Relaxed structures from a DFT study of Ti on Hf's site next to interstitial N in HfO2 (P21/c)

They can include metastable forms and reference structures, such as a clean host or a free molecule. Learned potentials proposed many of the starting structures, and made any amorphous part.

A periodic cell (Hf47NO96Ti, charge -3), relaxed in HSE06:
145
Lattice="-4.2489 10.3633 -5.2169 4.2489 10.3633 5.2169 11.0918 -5.1816 -5.2374" pbc="T T T"
Ti 7.956 5.692 -8.944
O 6.245 6.441 -7.995
N 8.844 6.803 -7.804
O 6.614 3.787 -7.707
O 6.644 9.006 -7.747
O 3.38 6.078 -7.052
O 8.462 0.816 -7.025
O 8.491 11.247 -7.049
Hf 5.155 4.976 -6.778
Hf 5.097 10.129 -6.759
Hf 9.87 5.137 -6.722
Hf 7.322 2.385 -6.329
Hf 7.434 7.471 -6.321
Hf 2.187 7.561 -6.298
O 9.146 3.274 -6.105
O 9.037 -1.725 -6.025
O 3.894 3.509 -6.03
O -1.245 8.716 -5.984
O 3.883 8.666 -6.023
O 9.025 8.718 -5.937
O 8.079 5.549 -5.817
O 10.89 -3.863 -5.383
O 5.688 6.478 -5.374
O 5.747 11.639 -5.36
O 10.854 11.63 -5.353
O 10.87 1.22 -5.349
O 5.749 1.254 -5.34
O 0.598 6.46 -5.327
O 10.817 6.493 -5.331
O 0.641 11.59 -5.341
O 6.182 3.887 -5.105
O 1.081 9.093 -5.093
O 6.209 9.149 -5.147
O 8.05 1.72 -4.414
O 2.945 6.893 -4.435
O 2.953 12.059 -4.425
O 8.059 12.119 -4.43
Hf 9.794 2.78 -4.165
Hf 4.71 7.966 -4.164
Hf 9.813 -2.404 -4.137
Hf 4.65 2.826 -4.141
O 7.903 7.245 -4.14
Hf 9.761 8.035 -4.082
Hf -0.511 8.06 -4.082
Hf 4.644 13.166 -4.148
Hf 9.819 13.225 -4.14
Hf -0.692 12.993 -4.03
Hf 7.01 5.435 -3.858
Hf 6.885 0.218 -3.695
Hf 11.994 0.202 -3.717
Hf 1.749 5.431 -3.699
Hf 11.983 5.388 -3.71
Hf 1.769 10.554 -3.687
Hf 6.901 10.591 -3.735
Hf 11.984 10.587 -3.713
Hf 6.883 15.763 -3.691
O 8.588 -0.894 -3.427
O 3.417 4.267 -3.384
O 8.644 4.289 -3.431
O 3.485 9.455 -3.407
O 8.679 9.64 -3.428
O 3.451 14.663 -3.411
O 8.576 14.673 -3.422
O -1.808 9.524 -3.337
O 5.318 6.493 -2.756
O 5.328 11.699 -2.757
O 5.31 1.328 -2.742
O 10.431 1.321 -2.747
O 0.162 6.53 -2.728
O 10.428 6.507 -2.719
O 0.303 11.67 -2.714
O 10.441 11.69 -2.738
O 5.295 16.883 -2.729
O 5.757 -1.329 -2.49
O 5.758 3.833 -2.496
O 10.919 3.842 -2.489
O 0.65 3.863 -2.543
O 0.609 9.046 -2.506
O 5.821 9.024 -2.534
O 10.908 9.019 -2.48
O 5.768 14.229 -2.514
O 0.649 14.211 -2.445
O 2.583 0.97 -2.058
O 7.617 0.873 -1.817
O 7.625 5.987 -1.83
O 2.483 6.081 -1.821
O 12.751 6.065 -1.824
O 2.561 11.248 -1.81
O 7.616 11.241 -1.82
O 2.493 16.441 -1.819
Hf 4.2 -0.192 -1.55
Hf 4.24 10.127 -1.559
Hf 4.202 4.93 -1.513
Hf 9.338 4.945 -1.528
Hf -0.898 4.957 -1.522
Hf 9.34 10.171 -1.522
Hf -0.884 15.329 -1.497
Hf 4.199 15.352 -1.535
Hf 1.322 2.353 -1.217
Hf 6.457 7.498 -1.157
Hf 6.407 2.38 -1.075
Hf 11.572 2.379 -1.094
Hf 11.57 7.547 -1.084
Hf 1.276 7.608 -1.103
Hf 1.317 12.716 -1.096
Hf 6.459 12.761 -1.122
Hf 1.306 17.962 -1.081
O 8.172 8.616 -0.855
O 8.149 3.453 -0.806
O 13.251 3.502 -0.814
O 3.021 8.659 -0.81
O 3.031 13.837 -0.812
O 2.979 3.479 -0.75
O 4.884 11.624 -0.156
O 4.866 6.422 -0.139
O 10 6.429 -0.12
O 0.275 3.899 0.104
O 5.312 3.886 0.137
O 10.459 3.929 0.109
O 5.353 9.079 0.055
O 10.463 9.096 0.12
O 0.266 14.305 0.143
O 5.344 14.305 0.09
O 0.218 19.468 0.053
O 0.253 9.114 0.161
O 2.253 1.324 0.299
O 7.211 12.061 0.702
O 2.064 6.906 0.793
O 7.18 6.853 0.753
O 12.319 6.891 0.788
O 2.076 12.062 0.785
O 2.061 17.281 0.813
Hf 3.777 13.18 1.046
Hf 3.778 7.986 1.059
Hf 8.884 7.967 1.058
Hf 6.016 10.577 1.431
Hf 5.96 5.357 1.507
O 2.604 4.309 1.82
O 7.707 9.445 1.769
O 2.618 9.485 1.817
O 2.603 14.664 1.801
O 4.442 11.689 2.435
O 4.43 6.528 2.482
O 4.942 9.045 2.681
Hf 3.383 10.143 3.711

A periodic cell (Hf47NO96Ti, charge -2, net moment 1 μB), relaxed in HSE06:
145
Lattice="-4.2489 10.3633 -5.2169 4.2489 10.3633 5.2169 11.0918 -5.1816 -5.2374" pbc="T T T"
Hf 7.753 5.386 -8.924
O 6.156 6.513 -7.955
O 6.658 9.029 -7.754
O 6.647 3.843 -7.723
O 8.485 11.239 -7.051
O 8.422 0.822 -6.998
O 3.368 6.04 -7.009
O 8.457 6.058 -7.043
Hf 5.098 4.97 -6.738
Hf 5.102 10.141 -6.74
Hf 7.296 2.37 -6.307
Hf 2.239 7.569 -6.312
Hf 7.279 7.577 -6.306
O 9.041 8.637 -6.056
O 9.009 -1.755 -6.022
O 3.91 3.461 -6.024
O 9.009 3.454 -6.034
O -1.186 8.641 -6.011
O 3.98 8.61 -6.049
O 10.853 -3.933 -5.352
O 0.608 6.446 -5.369
O 10.856 11.623 -5.351
O 5.734 1.251 -5.339
O 10.845 1.256 -5.326
O 5.755 6.428 -5.347
O 10.849 6.446 -5.349
O 0.625 11.639 -5.339
O 5.72 11.641 -5.339
O 1.118 9.174 -5.173
O 6.292 9.153 -5.169
O 6.214 3.924 -5.11
O 8.041 1.729 -4.411
O 8.057 6.914 -4.429
O -2.186 12.093 -4.401
O 2.912 12.132 -4.408
O 8.043 12.079 -4.436
N 2.961 6.971 -4.323
Hf 9.775 2.809 -4.153
Ti 4.68 8.014 -4.19
Hf 9.768 7.997 -4.156
Hf 9.767 -2.381 -4.143
Hf 4.641 2.819 -4.131
Hf -0.35 7.966 -4.118
Hf -0.451 13.163 -4.138
Hf 4.65 13.178 -4.14
Hf 9.757 13.167 -4.149
Hf 6.874 0.213 -3.701
Hf 11.993 0.234 -3.735
Hf 6.847 5.433 -3.706
Hf 11.985 5.391 -3.724
Hf 1.798 10.564 -3.696
Hf 6.847 10.557 -3.713
Hf 12.002 10.588 -3.71
Hf 6.869 15.756 -3.701
Hf 1.718 5.422 -3.633
O 1.913 7.5 -3.485
O 3.554 9.594 -3.467
O 8.596 -0.865 -3.429
O 3.468 4.298 -3.404
O 8.59 4.324 -3.435
O -1.642 9.482 -3.42
O 8.599 9.508 -3.437
O 3.485 14.694 -3.425
O 8.587 14.671 -3.42
O 5.304 1.337 -2.731
O 10.424 1.338 -2.729
O 5.319 6.53 -2.711
O 10.423 6.513 -2.747
O 0.195 11.721 -2.719
O 5.317 11.725 -2.728
O 10.412 11.703 -2.743
O 5.316 16.881 -2.744
O -0.011 6.448 -2.648
O 5.79 -1.327 -2.525
O 0.638 3.802 -2.487
O 5.796 3.844 -2.509
O 10.902 3.846 -2.512
O 5.833 9.048 -2.498
O 10.891 9.018 -2.514
O 0.599 9.109 -2.456
O 0.681 14.224 -2.501
O 5.789 14.219 -2.499
O 2.483 0.846 -1.806
O 7.607 0.856 -1.797
O 12.725 6.041 -1.823
O 7.63 6.066 -1.821
O 2.503 11.23 -1.8
O 7.621 11.243 -1.814
O 2.502 16.419 -1.813
Hf 9.327 4.967 -1.552
O 2.404 5.856 -1.647
Hf 4.229 10.133 -1.577
Hf 4.225 -0.213 -1.53
Hf -0.91 4.958 -1.493
Hf 4.217 4.966 -1.533
Hf 9.329 10.149 -1.543
Hf -0.922 10.156 -1.515
Hf -0.888 15.335 -1.531
Hf 4.227 15.337 -1.523
Hf 1.354 7.542 -1.183
Hf 1.335 2.368 -1.088
Hf 6.436 2.378 -1.096
Hf 11.55 2.371 -1.099
Hf 11.547 7.55 -1.103
Hf 6.422 7.564 -1.12
Hf 1.323 12.737 -1.096
Hf 6.438 12.74 -1.087
Hf 1.354 17.927 -1.063
O 3.065 8.612 -0.853
O 3.086 3.388 -0.825
O 8.162 3.463 -0.821
O 13.267 3.461 -0.825
O 8.165 8.641 -0.822
O 3.038 13.83 -0.811
O 4.866 6.443 -0.116
O 9.986 6.435 -0.133
O 4.876 11.616 -0.126
O 0.24 3.92 0.115
O 5.359 3.943 0.102
O 10.47 3.931 0.101
O 0.235 9.109 0.115
O 5.351 9.101 0.104
O 10.472 9.105 0.096
O 0.246 14.297 0.111
O 5.335 14.298 0.113
O 0.233 19.466 0.116
O 2.053 6.941 0.795
O 7.182 6.906 0.787
O 12.287 6.897 0.803
O 2.065 12.077 0.794
O 7.179 12.079 0.802
O 2.091 17.26 0.812
Hf 3.779 7.981 1.07
Hf 8.9 7.988 1.068
Hf 3.785 13.167 1.082
Hf 6.008 5.41 1.514
Hf 5.999 10.568 1.51
O 2.629 4.334 1.779
O 2.62 9.501 1.792
O 7.723 9.487 1.794
O 2.583 14.64 1.822
O 4.442 6.523 2.49
O 4.434 11.677 2.484
O 4.923 9.023 2.722
Hf 3.36 10.145 3.69

A periodic cell (Hf47NO96Ti, charge -1), relaxed in HSE06:
145
Lattice="-4.2489 10.3633 -5.2169 4.2489 10.3633 5.2169 11.0918 -5.1816 -5.2374" pbc="T T T"
Hf 7.734 5.406 -8.918
O 6.163 6.522 -7.954
O 6.642 3.849 -7.719
O 6.652 9.036 -7.722
O 3.362 6.041 -7.077
O 8.498 0.884 -7.049
O 8.472 6.061 -7.043
O 8.495 11.255 -7.05
Hf 5.079 4.969 -6.747
Hf 5.077 10.115 -6.725
Hf 7.302 2.375 -6.315
Hf 2.205 7.542 -6.341
Hf 7.274 7.566 -6.296
O 3.942 8.567 -6.073
O 9.028 -1.694 -6.03
O 3.898 3.473 -6.019
O 9.005 3.47 -6.032
O -1.214 8.651 -6.021
O 9.012 8.656 -6.029
O 10.881 1.288 -5.367
O 10.864 6.446 -5.36
O 10.86 -3.907 -5.337
O 5.738 1.255 -5.342
O 0.644 6.443 -5.34
O 5.738 6.426 -5.349
O 0.611 11.63 -5.349
O 5.729 11.6 -5.338
O 10.853 11.616 -5.34
O 6.215 3.918 -5.113
O 1.095 9.105 -5.123
O 6.185 9.057 -5.098
O 3.026 6.812 -4.536
O 8.052 1.709 -4.432
O 8.07 6.889 -4.441
O -2.173 12.083 -4.424
O 2.928 12.081 -4.443
O 8.041 12.06 -4.427
Ti 4.555 7.928 -4.206
Hf 9.77 7.989 -4.156
Hf 9.768 -2.363 -4.145
Hf 4.65 2.808 -4.144
Hf 9.762 2.811 -4.142
Hf -0.459 7.993 -4.133
Hf -0.473 13.195 -4.137
Hf 4.651 13.166 -4.135
Hf 9.746 13.155 -4.133
Hf 6.875 0.212 -3.706
Hf 11.985 0.235 -3.717
Hf 1.774 5.405 -3.705
Hf 6.856 5.424 -3.718
Hf 11.998 5.388 -3.701
Hf 6.83 10.527 -3.697
Hf 1.702 10.62 -3.743
Hf 11.993 10.573 -3.709
Hf 6.875 15.756 -3.72
N 3.572 9.513 -3.61
O 8.587 -0.872 -3.416
O 3.47 4.298 -3.406
O 8.581 4.305 -3.42
O -1.646 9.488 -3.407
O 8.604 9.494 -3.43
O 3.468 14.665 -3.414
O 8.584 14.664 -3.419
O 5.326 6.534 -2.772
O 5.308 1.335 -2.734
O 10.419 1.331 -2.737
O 0.211 6.53 -2.745
O 10.433 6.513 -2.747
O 3.448 8.408 -2.707
O 0.162 11.717 -2.731
O 5.311 11.72 -2.721
O 10.434 11.692 -2.73
O 5.303 16.875 -2.744
O 5.782 -1.335 -2.516
O 10.893 3.845 -2.497
O 0.683 3.854 -2.5
O 5.785 3.851 -2.509
O 10.91 9.031 -2.515
O 0.665 9.062 -2.499
O 0.675 14.214 -2.499
O 5.783 14.217 -2.504
O 5.91 9.096 -2.442
O 2.506 11.244 -1.882
O 2.507 0.882 -1.823
O 7.607 0.854 -1.806
O 2.507 6.062 -1.813
O 7.619 6.061 -1.827
O 12.741 6.084 -1.816
O 7.641 11.257 -1.824
O 2.515 16.426 -1.814
Hf 4.214 10.095 -1.573
Hf 4.213 -0.222 -1.544
Hf -0.872 4.987 -1.525
Hf 4.231 4.991 -1.54
Hf 9.324 4.966 -1.546
Hf 9.327 10.149 -1.544
Hf -0.909 10.153 -1.513
Hf -0.893 15.326 -1.516
Hf 4.224 15.327 -1.531
Hf 1.334 2.382 -1.09
Hf 6.443 2.381 -1.108
Hf 11.549 2.363 -1.083
Hf 1.394 7.615 -1.08
Hf 6.426 7.573 -1.125
Hf 11.561 7.569 -1.101
Hf 1.339 12.723 -1.102
Hf 6.437 12.724 -1.101
Hf 1.325 17.916 -1.078
O 3.043 3.483 -0.803
O 8.155 3.461 -0.815
O 13.249 3.475 -0.768
O 8.174 8.638 -0.813
O 3.047 13.824 -0.805
O 2.871 8.9 -0.497
O 9.996 6.437 -0.136
O 4.857 6.458 -0.13
O 4.881 11.597 -0.122
O 0.245 3.941 0.115
O 5.356 3.937 0.103
O 10.454 3.914 0.106
O 0.201 9.119 0.132
O 5.346 9.072 0.122
O 10.475 9.109 0.1
O 0.251 14.285 0.111
O 5.353 14.288 0.111
O 0.234 19.468 0.132
O 2.102 6.872 0.788
O 7.188 6.892 0.783
O 12.305 6.904 0.781
O 2.094 12.048 0.78
O 7.185 12.074 0.791
O 2.081 17.255 0.795
Hf 3.776 8.026 1.129
Hf 8.897 7.984 1.061
Hf 3.795 13.161 1.079
Hf 6.009 5.411 1.512
Hf 5.998 10.578 1.507
O 2.603 4.309 1.819
O 7.717 9.485 1.796
O 2.618 14.663 1.809
O 2.56 9.441 1.957
O 4.452 6.513 2.512
O 4.44 11.698 2.497
O 4.921 9.042 2.742
Hf 3.347 10.146 3.739

A periodic cell (Hf47NO96Ti, net moment 1 μB), relaxed in HSE06:
145
Lattice="-4.2489 10.3633 -5.2169 4.2489 10.3633 5.2169 11.0918 -5.1816 -5.2374" pbc="T T T"
Hf 7.735 5.401 -8.93
O 6.168 6.518 -7.962
O 6.644 3.844 -7.727
O 6.651 9.036 -7.721
O 3.373 6.043 -7.118
O 8.493 11.253 -7.053
O 8.491 0.884 -7.05
O 8.474 6.057 -7.048
Hf 5.081 4.965 -6.77
Hf 5.074 10.109 -6.728
Hf 2.2 7.516 -6.359
Hf 7.299 2.375 -6.316
Hf 7.295 7.565 -6.313
O 3.943 8.542 -6.076
O 9.024 -1.698 -6.036
O 3.902 3.476 -6.024
O 9.01 3.467 -6.029
O -1.198 8.648 -6.018
O 9.016 8.659 -6.03
O 10.872 1.28 -5.362
O 5.739 6.432 -5.361
O 10.865 6.441 -5.357
O 10.858 -3.915 -5.346
O 5.735 1.256 -5.344
O 0.646 6.444 -5.339
O 0.599 11.636 -5.341
O 5.723 11.584 -5.331
O 10.858 11.615 -5.345
O 6.215 3.923 -5.12
O 6.18 9.035 -5.087
O 1.125 9.11 -5.106
O 3.071 6.716 -4.607
O 8.071 6.881 -4.451
O 8.049 1.711 -4.428
O 8.034 12.049 -4.429
O -2.179 12.092 -4.42
O 2.918 12.078 -4.435
Ti 4.616 7.836 -4.286
Hf 9.764 -2.37 -4.151
Hf 9.766 7.988 -4.154
Hf 4.659 2.805 -4.142
Hf 9.765 2.806 -4.141
Hf -0.457 7.993 -4.131
Hf 9.746 13.15 -4.146
Hf -0.483 13.211 -4.14
Hf 4.645 13.163 -4.139
Hf 6.876 0.208 -3.707
Hf 11.98 0.233 -3.713
Hf 1.779 5.393 -3.71
Hf 6.87 5.412 -3.722
Hf 11.99 5.39 -3.705
N 3.545 9.452 -3.669
Hf 6.823 10.524 -3.694
Hf 11.987 10.578 -3.711
Hf 1.656 10.654 -3.733
Hf 6.875 15.752 -3.738
O 8.586 -0.879 -3.417
O 3.464 4.275 -3.394
O 8.586 4.303 -3.42
O -1.638 9.495 -3.411
O 8.571 9.471 -3.417
O 3.469 14.665 -3.417
O 8.583 14.653 -3.433
O 3.307 8.375 -2.963
O 5.33 6.544 -2.8
O 5.301 16.866 -2.75
O 5.311 1.333 -2.731
O 10.412 1.327 -2.731
O 0.217 6.533 -2.738
O 10.426 6.514 -2.746
O 0.166 11.73 -2.724
O 5.279 11.701 -2.718
O 10.421 11.69 -2.736
O 5.786 -1.344 -2.516
O 10.897 3.843 -2.504
O 0.677 3.861 -2.498
O 5.789 3.852 -2.511
O 10.898 9.034 -2.52
O 0.662 9.069 -2.495
O 0.675 14.218 -2.5
O 5.784 14.208 -2.511
O 5.789 9.103 -2.423
O 2.518 11.222 -1.877
O 7.603 0.842 -1.798
O 2.519 0.886 -1.807
O 2.523 6.082 -1.838
O 7.613 6.062 -1.828
O 12.738 6.074 -1.828
O 7.618 11.248 -1.827
O 2.515 16.424 -1.816
Hf 4.227 -0.225 -1.537
Hf -0.882 4.984 -1.522
Hf 4.23 4.985 -1.546
Hf 9.325 4.964 -1.547
Hf -0.913 10.147 -1.508
Hf 9.324 10.15 -1.544
Hf -0.89 15.33 -1.519
Hf 4.22 15.326 -1.535
Hf 4.258 10.182 -1.445
Hf 1.329 2.386 -1.085
Hf 6.443 2.38 -1.108
Hf 11.545 2.358 -1.087
Hf 1.367 7.594 -1.087
Hf 6.427 7.574 -1.127
Hf 11.558 7.566 -1.109
Hf 1.338 12.731 -1.094
Hf 6.456 12.746 -1.102
Hf 1.332 17.919 -1.079
O 3.032 3.501 -0.796
O 8.152 3.456 -0.816
O 13.252 3.464 -0.795
O 8.154 8.65 -0.81
O 3.049 13.821 -0.805
O 2.972 8.806 -0.63
O 9.99 6.436 -0.14
O 4.866 6.465 -0.143
O 4.882 11.619 -0.107
O 0.239 3.938 0.116
O 5.353 3.939 0.099
O 10.45 3.906 0.096
O 0.224 9.11 0.125
O 5.355 9.11 0.148
O 10.467 9.107 0.094
O 0.252 14.281 0.11
O 5.352 14.284 0.109
O 0.233 19.465 0.125
O 2.092 6.886 0.783
O 7.181 6.901 0.779
O 12.305 6.896 0.763
O 2.098 12.05 0.776
O 7.189 12.077 0.786
O 2.082 17.259 0.799
Hf 3.785 8.008 1.121
Hf 8.895 7.983 1.06
Hf 3.787 13.179 1.093
Hf 6.012 5.409 1.509
Hf 6.021 10.587 1.541
O 2.6 4.319 1.819
O 7.725 9.485 1.81
O 2.611 14.67 1.81
O 2.588 9.465 1.887
O 4.454 6.515 2.501
O 4.448 11.706 2.5
O 4.924 9.039 2.746
Hf 3.346 10.144 3.722

A periodic cell (Hf47NO96Ti, charge +2, net moment 1 μB), relaxed in HSE06:
145
Lattice="-4.2489 10.3633 -5.2169 4.2489 10.3633 5.2169 11.0918 -5.1816 -5.2374" pbc="T T T"
Hf 7.731 5.392 -8.943
O 6.167 6.513 -7.94
O 6.649 3.848 -7.74
O 6.654 9.036 -7.722
O 8.481 0.887 -7.051
O 8.48 6.055 -7.064
O 8.494 11.253 -7.053
O 3.363 6.082 -6.95
Hf 5.081 4.97 -6.764
Hf 5.086 10.154 -6.76
Hf 2.195 7.625 -6.352
Hf 7.364 7.561 -6.362
Hf 7.302 2.379 -6.324
O 9.043 8.652 -6.052
O 9.006 -1.695 -6.005
O 3.916 3.452 -6.041
O 9.002 3.475 -6.02
O -1.168 8.621 -6.03
O 3.992 8.607 -5.874
O 10.86 1.273 -5.36
O 10.855 6.441 -5.356
O 10.864 11.625 -5.352
O 10.846 -3.926 -5.341
O 5.732 1.278 -5.343
O 0.795 6.436 -5.303
O 5.712 6.525 -5.318
O 0.608 11.628 -5.329
O 5.76 11.589 -5.333
O 6.213 3.975 -5.135
O 1.128 9.117 -5.105
O 6.278 9.074 -5.087
O 8.058 6.891 -4.456
O 8.055 1.704 -4.438
O 2.968 11.983 -4.446
O -2.187 12.098 -4.412
O 8.057 12.101 -4.417
Ti 5.001 7.965 -4.268
Hf 4.662 2.814 -4.151
Hf 9.78 2.796 -4.151
Hf 9.766 -2.378 -4.141
O 3.017 7.088 -4.127
Hf -0.476 7.996 -4.125
Hf 9.781 7.983 -4.149
Hf -0.482 13.206 -4.144
Hf 4.649 13.159 -4.138
Hf 9.778 13.18 -4.147
Hf 6.876 0.223 -3.715
Hf 11.994 0.242 -3.734
Hf 6.905 5.39 -3.697
Hf 11.982 5.381 -3.71
Hf 1.634 10.647 -3.713
Hf 6.906 10.608 -3.686
Hf 11.988 10.575 -3.717
Hf 6.866 15.76 -3.696
Hf 1.691 5.273 -3.631
O 3.504 4.39 -3.481
O 8.559 -0.916 -3.371
O 8.594 4.295 -3.409
O 3.314 9.118 -3.405
O -1.656 9.486 -3.422
O 8.592 9.487 -3.424
O 3.482 14.654 -3.406
O 8.584 14.687 -3.398
N 2.664 7.959 -3.175
O 5.34 6.599 -2.81
O 5.314 1.335 -2.729
O 10.414 1.323 -2.736
O 0.19 6.524 -2.734
O 10.416 6.507 -2.737
O 0.176 11.735 -2.732
O 5.286 11.682 -2.725
O 10.419 11.694 -2.741
O 5.315 16.893 -2.725
O 5.707 9.048 -2.6
O 5.802 -1.339 -2.499
O 0.667 3.846 -2.499
O 5.781 3.85 -2.518
O 10.903 3.841 -2.5
O 10.904 9.025 -2.514
O 0.599 9.104 -2.48
O 0.68 14.223 -2.504
O 5.791 14.21 -2.488
O 2.535 11.22 -1.891
O 2.493 0.849 -1.794
O 7.618 0.855 -1.819
O 7.604 6.036 -1.812
O 12.742 6.075 -1.836
O 7.601 11.222 -1.802
O 2.537 16.425 -1.823
O 2.432 5.905 -1.726
Hf 4.21 -0.21 -1.539
Hf -0.911 4.983 -1.5
Hf 4.218 4.964 -1.534
Hf 9.337 4.958 -1.527
Hf -0.918 10.142 -1.492
Hf 9.347 10.147 -1.537
Hf 4.256 10.182 -1.472
Hf -0.879 15.347 -1.531
Hf 4.234 15.331 -1.524
Hf 1.323 2.367 -1.072
Hf 6.442 2.371 -1.101
Hf 11.565 2.376 -1.097
Hf 1.377 7.575 -1.137
Hf 6.437 7.564 -1.123
Hf 11.557 7.553 -1.097
Hf 1.333 12.741 -1.099
Hf 6.451 12.748 -1.081
Hf 1.341 17.919 -1.097
O 3.076 3.423 -0.845
O 8.153 3.446 -0.8
O 13.264 3.482 -0.798
O 8.151 8.642 -0.835
O 3.047 8.713 -0.765
O 3.046 13.823 -0.808
O 4.873 6.444 -0.161
O 9.988 6.436 -0.122
O 4.876 11.603 -0.105
O 0.24 3.928 0.114
O 5.366 3.922 0.102
O 10.458 3.922 0.119
O 0.239 9.101 0.119
O 5.382 9.113 0.083
O 10.455 9.117 0.098
O 0.255 14.281 0.108
O 5.332 14.257 0.124
O 0.254 19.465 0.101
O 2.08 6.924 0.783
O 7.18 6.901 0.768
O 12.294 6.893 0.802
O 2.081 12.042 0.76
O 7.174 12.116 0.822
O 2.101 17.238 0.78
Hf 3.791 7.995 1.086
Hf 8.891 7.981 1.053
Hf 3.751 13.148 1.087
Hf 6.023 5.396 1.509
Hf 6.018 10.578 1.531
O 2.617 4.339 1.787
O 2.612 9.483 1.827
O 7.745 9.503 1.792
O 2.609 14.659 1.823
O 4.466 6.518 2.483
O 4.448 11.704 2.501
O 4.936 9.032 2.708
Hf 3.355 10.148 3.693

A periodic cell (Hf47NO96Ti, charge +3), relaxed in HSE06:
145
Lattice="-4.2489 10.3633 -5.2169 4.2489 10.3633 5.2169 11.0918 -5.1816 -5.2374" pbc="T T T"
Hf 7.758 5.418 -8.905
O 6.174 6.531 -7.945
O 6.66 3.853 -7.723
O 6.668 9.06 -7.724
O 8.473 0.856 -7.04
O 3.362 6.039 -7.047
O 8.495 6.072 -7.027
Hf 5.087 4.959 -6.77
Hf 5.061 10.145 -6.741
Hf 7.32 2.385 -6.318
Hf 2.188 7.549 -6.315
Hf 7.295 7.56 -6.311
O 9.018 -1.734 -6.038
O 3.905 3.46 -6.027
O 9.049 3.456 -6.036
O 3.9 8.635 -6.032
O -1.202 8.676 -5.995
O 8.978 8.719 -6.016
O 10.866 1.24 -5.355
O 5.734 6.428 -5.354
O 10.872 -3.892 -5.317
O 5.751 1.262 -5.344
O 0.622 6.438 -5.326
O 10.846 6.446 -5.347
O 5.732 11.627 -5.332
O 10.881 11.602 -5.337
O 0.633 11.676 -5.349
O 6.219 3.912 -5.131
O 1.106 9.135 -5.117
O 6.206 9.111 -5.125
O 8.094 12.053 -4.524
O 8.066 1.711 -4.429
O 2.929 6.895 -4.419
O 8.045 6.904 -4.439
O -2.155 12.106 -4.412
O 2.915 12.124 -4.395
Hf 9.766 2.802 -4.153
Hf 4.648 7.975 -4.156
Hf 9.804 13.146 -4.156
Hf 9.744 -2.38 -4.14
Hf 4.646 2.783 -4.147
Hf -0.456 8.003 -4.126
Hf 9.759 7.994 -4.147
Hf -0.451 13.201 -4.148
Hf 4.644 13.189 -4.141
Hf 6.873 0.217 -3.711
Hf 11.943 0.153 -3.724
Hf 1.733 5.395 -3.708
Hf 6.88 5.369 -3.748
Hf 11.96 5.421 -3.716
Hf 1.749 10.589 -3.715
Hf 6.897 10.579 -3.724
Hf 11.997 10.579 -3.713
Hf 6.875 15.759 -3.707
O 8.606 14.66 -3.493
O 8.593 -0.862 -3.412
O 3.459 4.303 -3.415
O 8.605 4.297 -3.436
O -1.608 9.517 -3.398
O 3.472 9.492 -3.421
O 8.586 9.486 -3.413
O 3.466 14.694 -3.402
O 5.302 1.32 -2.738
O 10.462 1.319 -2.701
O 0.178 6.523 -2.71
O 5.332 6.498 -2.748
O 10.414 6.524 -2.738
O 0.214 11.712 -2.727
O 5.296 11.695 -2.728
O 10.423 11.712 -2.745
O 5.293 16.876 -2.73
O 5.767 -1.336 -2.513
O 0.671 3.847 -2.503
O 5.779 3.836 -2.523
O 10.908 3.841 -2.523
O 0.714 9.02 -2.484
O 5.815 9.045 -2.522
O 10.898 9.039 -2.515
O 0.682 14.22 -2.492
O 5.783 14.201 -2.515
O 12.937 1.115 -2.024
O 7.656 6.043 -1.871
O 7.632 11.265 -1.858
O 2.484 0.87 -1.819
O 7.609 0.893 -1.809
O 2.464 6.047 -1.795
O 12.706 6.034 -1.806
O 2.484 11.158 -1.771
O 2.516 16.445 -1.791
Hf 4.179 4.978 -1.601
Hf 4.256 10.236 -1.622
Hf 4.233 -0.2 -1.531
Hf -0.914 4.948 -1.534
Hf 9.356 4.963 -1.549
Hf -0.885 10.161 -1.52
Hf 9.355 10.178 -1.545
Hf -0.847 15.287 -1.501
Hf 4.237 15.325 -1.519
Hf 6.567 7.552 -1.211
Hf 1.342 2.403 -1.076
Hf 6.452 2.397 -1.109
Hf 11.504 2.389 -1.094
O 13.413 3.335 -1.062
Hf 1.264 7.536 -1.103
Hf 11.539 7.565 -1.095
Hf 1.335 12.729 -1.082
Hf 6.461 12.733 -1.07
Hf 1.354 17.965 -1.046
O 3.056 3.47 -0.817
O 8.163 3.484 -0.798
O 3.292 8.428 -0.826
O 8.146 8.699 -0.804
O 3.066 13.79 -0.824
O 4.719 6.769 -0.199
O 9.972 6.433 -0.123
O 4.911 11.53 -0.097
O 0.232 3.918 0.106
O 10.504 3.913 0.078
O 5.317 4.134 0.082
O 5.19 8.924 0.064
O 0.272 9.104 0.103
O 10.451 9.101 0.105
O 0.252 14.267 0.108
O 5.353 14.274 0.105
N 4.141 7.995 0.175
O 0.22 19.499 0.155
O 7.155 6.878 0.701
O 12.287 6.907 0.791
O 1.992 6.97 0.835
O 7.178 12.043 0.809
O 2.075 12.074 0.807
O 2.071 17.295 0.832
Hf 8.897 7.983 1.082
Hf 3.784 13.166 1.08
Hf 6.048 5.44 1.574
Hf 5.968 10.539 1.598
O 2.602 4.319 1.818
O 7.657 9.43 1.826
O 2.57 9.475 1.8
O 2.622 14.672 1.787
Ti 2.997 7.735 2.145
O 4.429 6.518 2.538
O 4.417 11.704 2.517
O 4.84 9.04 2.799
Hf 3.384 10.253 3.745
